Calculated properties

[HSE06] TaNiCu (11-20) surface in P-6m2, hexagonal, 10.3 Å thick layer (remark: doubtful: the k-mesh, or the interpolation on it, may be too coarse): density of states within about 0.2 eV of the Fermi level = 0.488 states/eV per atom
[PBEsol] La4Ni3O8 in I4/mmm, Sb substituting for Ni (site 2 of 2), 1 in 6: lattice constant a = 3.973 Å, lattice constant c = 26.00 Å, mean distance from the doped site to its 4 nearest neighbours = 2.136 Å, change in volume per atom = 3.676 %
[HSE12s] YCo4Sn2Ge4 in I-42m, (001) surface, 12.5 Å film: work function = 4.88 eV
[rev-vdW-DF2] cadmium chloride in R-3m, rhombohedral, sheet, 2-layer slab: ionization energy = 8.12 eV
[r2SCAN+SOC] In2Ga3P4As in Cm, monoclinic: mean electron effective mass = 0.09 m_e
[PBEsol] MoFeGa in P-62m, hexagonal, neutral Mo vacancy, simulation box of 27 atoms: density of states within about 0.4 eV of the Fermi level = 0.747 states/eV per atom, spin polarisation near the Fermi level = -0.28 %, net spin moment of the cell = 0.182 μB, largest spin moment on one atom = 0.913 μB
[r2SCAN] Ag8Cu in R-3, (0001) surface, 6.9 Å film: mean distance to the nearest neighbour = 2.810 Å, distance between the film's outermost nuclei = 4.562 Å, shortest distance between two atoms = 2.805 Å
[HSE06+D3(BJ)] ZrSn3Te7S in Pm, monoclinic (remark: doubtful: it includes the strain energy of another functional's geometry): formation energy = -0.36 eV/atom